4H-SiC (space group P6₃mc) with 1.56% of the C atoms replaced by Cd (7.6×10²⁰ cm⁻³) (charge-neutral periodic doping, hexagonal site bonded to 4 silicon atoms, cell fixed to the undoped r2SCAN lattice, dopant site symmetry 3m, no spin-orbit interaction) was studied in TASK on r2SCAN geometries (remark: not checked against measurements), where its dopant scattering strength for holes 0.14 eV from the band edge at scattering vector 0.59 Å⁻¹, as rms matrix element times cell volume equals 99 eV Å³.

Within HSE06 on r2SCAN geometries, heavily phosphorus-doped ZnTe (F-43m, 1.1×10²¹ dopant atoms/cm³ on 6.25% of the tellurium sites) (without spin-orbit coupling, r2SCAN+rVV10 cell size and shape kept as before doping, periodically spaced neutral dopants) (remark: not checked against measurements) is found to have a dopant scattering strength for holes 0.23 eV from the band edge at scattering vector 0.73 Å⁻¹, as rms matrix element times cell volume of 30 eV Å³.

In-site-doped InP (F-43m) with 6.1×10²⁰ Mn atoms per cm³ (3.12% of that sublattice) (periodic neutral doping, host r2SCAN-rVV10 lattice, site symmetry -43m, without spin-orbit coupling) was studied in LAK on r2SCAN geometries (remark: not checked against measurements), where its dopant scattering strength for holes 0.23 eV from the band edge at scattering vector 0.53 Å⁻¹, as rms matrix element times cell volume equals 120 eV Å³.

P-site-doped BP (F-43m) with 6.7×10²⁰ Ge atoms per cm³ (1.56% of that sublattice) (non-SOC calculation, ordered array of neutral impurities, host at its undoped r2SCAN lattice constants) was studied in r2SCAN (remark: not checked against measurements), where its dopant scattering strength for holes 0.33 eV from the band edge at scattering vector 0.60 Å⁻¹, as rms matrix element times cell volume equals 35 eV Å³.

heavily arsenic-doped ZnTe (F-43m, 1.1×10²¹ dopant atoms/cm³ on 6.25% of the tellurium sites) (without spin-orbit coupling, r2SCAN+rVV10 cell size and shape kept as before doping, periodically spaced neutral dopants) was studied in LAK on r2SCAN geometries (remark: not checked against measurements), where its dopant scattering strength for holes 0.23 eV from the band edge at scattering vector 0.73 Å⁻¹, as rms matrix element times cell volume equals 68 eV Å³.

Within LAK on r2SCAN geometries, heavily magnesium-doped SiGe (F-43m, 1.5×10²¹ dopant atoms/cm³ on 6.25% of the silicon sites) (chemically ordered alloy, periodic neutral impurities, r2SCAN lattice of the undoped host, spin-orbit coupling neglected) (remark: not checked against measurements) is found to have a dopant scattering strength for holes 0.36 eV from the band edge at scattering vector 0.80 Å⁻¹, as rms matrix element times cell volume of 220 eV Å³.

2H-phase WS2 (P63/mmc) with 1% Sb-for-S substitution (dopant concentration 3.7×10²⁰ cm⁻³) (layered bulk, periodic dopants (q = 0), undoped r2SCAN+rVV10 cell, w/o SOC) was studied in LAK on r2SCAN+rVV10 geometries (remark: not checked against measurements), where its dopant scattering strength for holes 0.34 eV from the band edge at scattering vector 0.46 Å⁻¹, as rms matrix element times cell volume equals 73 eV Å³.